Computed values

Q: What does DD-PBE0 on HSE06 geometries give for Cl on O's site next to Mg on Zr's site in monoclinic ZrO2 in P21/c (charge -2, spin 1/2, on the O site with 3 Zr at a mean 2.09 Å, about C1 symmetry, nucleus: Zr with 7 O at 2.05 to 2.29 Å, 3.29 Å from the atom with the most spin) (remark: hardly checked against measurements for such a metal; the orbital term is left out, and may be large; the isotropic part lacks core polarization)?
A: The ⁹¹Zr anisotropic hyperfine coupling constant b (A∥ = a + 2b) is -1.15 MHz.

Q: What does r²SCAN on HSE06 geometries give for the Al-Y pair (Al_Hf–Y_Zr) in ordered Hf0.5Zr0.5O2 in Pc (polar orthorhombic phase, Hf and Zr in alternate (001) planes, charge -1, spin 1/2, about C1 symmetry, nucleus: Zr with 7 O at 2.00 to 2.31 Å, 3.2 Å from the atom with the most spin) (remark: this charge is never the stable one; the isotropic part lacks core polarization; in a test radical the isotropic part was over 25% off the all-electron value)?
A: The ⁹¹Zr anisotropic hyperfine coupling constant b (A∥ = a + 2b) is -0.12 MHz.